{"compound": "In2SeS", "space_group": "Cm", "system": "sheet, 1 layer", "method": "MACE-MPA-0+D3(BJ) (machine-learned potential)", "energy of cleavage [J m-2]": 0.29}
{"compound": "cadmium dichloride", "space_group": "R-3m", "system": "sheet, 1 layer", "method": "CHGNet 0.3.0+D3(BJ) (machine-learned potential)", "energy of cleavage [J m-2]": 0.16}